Crystal  Space group  Method  θD from elastic constants [K]
ordered In0.4Al0.6As0.6P0.4  Imm2  SevenNet-0 (machine-learned potential)  303.3
GaPtSr  P-6m2  DFT (PBEsol)  171.9
Ga3Sr  R-3m  DFT (PBEsol)  227.8
Ga4Ca2Sr  Immm  DFT (PBEsol)  294.5
Ca3S2Se  P-3m1  DFT (PBEsol)  409.7
YKSSe  R3m  DFT (PBEsol)  299.9
Sr3AsIBr2  P4/mmm  HSEsol  218.8
InScCaMg  F-43m  DFT (PBEsol)  322.9
SrIn2S4  I422  DFT (PBEsol)  243.2
Zn4BeSe5  I-4m2  DFT (PBEsol)  297.8
Nb2InB2  Cmmm  HSE06 hybrid DFT  465.9
Rh3AsP  I2_12_12_1  PET-MAD-S 1.6 (machine-learned potential)  268.0
CdSiPAs  I212121  DFT (PBEsol)  329.9
Al3Ta  P4/mmm  r2SCAN meta-GGA  358.1
ZnK2Cs2Sb2  R-3m  DFT (PBEsol)  124.9
ordered Ge0.75Sn0.25O2  P2/m  DFT (PBEsol)  657.7
ordered Mg0.5Zn0.5BeS2  P-42m  DFT (PBEsol)  467.3
GaMoSb  I4mm  DFT (PBEsol)  451.7
La2Ta3NbRu6  I4mm  PET-OMat-S (machine-learned potential)  280.1
ordered Cd0.8Zn0.2S0.6Se0.4  R3m  DFT (PBEsol)  217.8
AuRhPt2Ba2B4  C222  HSE06 hybrid DFT  286.6
AlGa2B3N2Sb4  Cm  r2SCAN meta-GGA  352.7
CsRb2ReO4  I-4  DFT (PBEsol)  178.9
RuNiAl2  Cmmm  DFT (PBEsol)  575.0